Simulation summary

* an As vacancy near the interface of Al2O3 on cation-terminated In0.5Ga0.5As(001), 4.9 Å into the In0.5Ga0.5As from interface 1, the upper cation-terminated (001) face of In0.5Ga0.5As against Al2O3, at a site bonded to 2 Ga + 2 In: HSE06 (remark: one site in one model; one charge is only metastable; the defect moves or rebonds away from this site; this method missed its lab check) energy of the -1/-3 transition level relative to the valence-band edge of In0.5Ga0.5As 1.14 eV, energy from the -1/-3 defect transition level up to the In0.5Ga0.5As CBM -0.62 eV, (-1/-3) charge transition level above the VBM of amorphous Al2O3 3.53 eV, separation between the amorphous Al2O3 conduction-band edge and the -1/-3 trap level, E_C − E_t 1.91 eV
* missing indium atom near the interface of In0.5Ga0.5As coherently grown on InP(001), 8.1 Å into the In0.5Ga0.5As from interface 1, at a site bonded to 4 As: r²SCAN (remark: one site in one model; a metastable level in HSE06; the defect moves or rebonds away from this site; the same calculation in HSE06 missed its lab check) energy of the +3/+2 transition level relative to the valence-band edge of In0.5Ga0.5As 0.01 eV